DFT results

Ra2Se4Zr in I4/mmm, no. 139 / r²SCAN with spin–orbit coupling / VB spin splitting: 0.00 meV / α (VB spin splitting): 0.00 eV Å / SOC-induced conduction-band spin splitting: 0.00 meV / k-linear conduction-band spin-splitting coefficient: 0.00 eV Å
Ca2Pt7ScSi3 in I-4m2, no. 119 / r2SCAN meta-GGA / enthalpy of formation: -1.12 eV/atom
Cl2FrKO8 in R-3m, no. 166 / r2SCAN meta-GGA / francium electric field gradient (V_zz): 4.98 ×10²¹ V/m² / quadrupole asymmetry parameter for francium: 0.00 / potassium electric field gradient (V_zz): -1.41 ×10²¹ V/m² / quadrupole asymmetry parameter for potassium: 0.00 / magnitude of C_Q(K): 2.05 MHz / position of the highest-frequency peak in the potassium NQR spectrum: 1.02 MHz
MgSn in Amm2 / r2SCAN meta-GGA / atomic volume: 24.0 A^3/atom